{"formula": "gas-phase reaction ScEt3 + H2O → ScEt2(OH) + C2H6", "xc": "ωB97M-V//PBE0-D3(BJ)", "remark": "not checked against measurements; the reactants first form a complex; the barrier from the reactants' complex may be much higher", "one-step barrier height in enthalpy at 298 K with respect to the free reactants [kJ mol⁻¹]": -75.0, "apparent Gibbs free energy barrier of the single step at 298 K and 1 bar, relative to infinitely separated reactants [kJ mol⁻¹]": -31, "apparent Gibbs free energy barrier of the single step at 500 K and 1 bar, relative to infinitely separated reactants [kJ mol⁻¹]": 0.0, "apparent Gibbs free energy barrier of the single step at 700 K and 1 bar, relative to infinitely separated reactants [kJ mol⁻¹]": 30}